Simulation summary

crystal & symmetry & theory & theoretical energy band gap [eV] \\
\hline
Ba2BiBr & R-3m & SCAN+rVV10 & 0.93 \\